Calculated properties

interstitial O at the (11-21)[1-100] symmetric tilt grain boundary in hcp Ti (one O atom per 0.25 nm² of boundary, pulled along its normal at 0 K with the lateral lattice held, 36-site bicrystal 5.1 Å across at its narrowest with boundaries 13 Å apart, strain counted from the clean bicrystal's length) was studied in r²SCAN (remark: a lower structure of the boundary may exist; the cell's two boundaries interact; the boundary hardly binds this guest, so it's unlikely to reach this coverage; not fully relaxed), where its maximum void radius (center to nearest nucleus) at 33% strain equals 3.2 Å and its peak sideways sliding between neighbouring atoms at ε = 33% equals 2.5 Å.
Within r²SCAN, the Σ = 5 (210) symmetric tilt boundary about [001] in fcc aluminum decorated with substitutional mercury (32-site bicrystal (narrowest width 4.0 Å, GBs 15 Å apart) with one Hg per 0.18 nm² of GB, stretched normal to the GB plane at 0 K with the lateral cell vectors frozen, strain defined with respect to the clean GB cell's length) (remark: not fully relaxed) is found to have a maximum void radius (center to nearest nucleus) at 18% strain of 2.8 Å and a peak sideways sliding between neighbouring atoms at ε = 18% of 4.0 Å.